hydroxylated (101) face of α-cristobalite SiO2 with 4.9 OH nm⁻² present as single silanols, band of the Si-O stretch of OH bonded to Hf and Si (mixed with the Si-O stretch of OH bonded to Ga and Si; one mode per cell) at the reacting site after the step Ga-O-H* + HfCl4 → Ga-O-HfCl3* + HCl (earlier: GaMe3 binds at O-H and loses Me as CH4, then H2O replaces the grafted group's Me with OH, releasing CH4 (twice)), 1.6 nm² cell
functional: rev-vdW-DF2
remark: such values missed their lab check in r2SCAN+rVV10; the product may have lower forms
harmonic frequency ω: 814 cm^-1

bare Ru(0001), band of the C-C stretch of CH bonded to two C and Ru (the highest in wavenumber of 5 such; 2 modes per cell) at the reacting site after the step RuCp2 → Ru(C5H5)* + C5H5*, 1.0 nm² cell
functional: DFT-PBEsol
remark: such values missed their lab check in r2SCAN+rVV10; the product may have lower forms
intensity-weighted band center in the harmonic approximation: 1352 cm^-1

monoclinic zirconia, Si-for-Zr substitution paired with the Zr vacancy, charge -4, C1 symmetry, local vibrational mode: the 3rd highest of 3, mainly a stretch of O-Si
functional: RPBE at r2SCAN's lattice
remark: its lab check passed, but had no case like this
harmonic frequency ω: 848 cm^-1

ordered Hf0.5Zr0.5O2 (space group Pc), N-for-O substitution paired with a Si-for-Hf substitution, polar orthorhombic phase, Hf and Zr in alternate (001) planes, charge -1, at a 4-fold site of O, C1 symmetry, local vibrational mode: the 2nd highest of 3
functional: DFT-r2SCAN
remark: its lab check passed, but had no case like this
harmonic frequency ω: 898 cm^-1
harmonic vibrational frequency with silicon-30 substituted for the defect's silicon-28 atom: 887 cm^-1
harmonic wavenumber after ¹⁴N → ¹⁵N isotopic substitution at the defect N atom: 897 cm^-1